When α-Ga2O3 (R-3c) with Ti at 3.12% of the Ga positions and a dopant density of 1.3 × 10²¹ /cm³ (periodic array of neutral dopants, at the undoped r2SCAN lattice, site symmetry 1) is calculated with r2SCAN meta-GGA (remark: not checked against measurements; another form is close in energy, and other methods may prefer it), the mean nearest-neighbor distance of Ti is 2.036 Å, the shortest nearest-neighbor distance of Ti is 1.930 Å, the longest nearest-neighbor distance of Ti is 2.102 Å, the displacement of Ti from the lattice site is 0.04 Å, the magnetic moment per dopant is 0.93 μB and the mean nearest-neighbor distance of the replaced atom in the undoped host is 1.999 Å.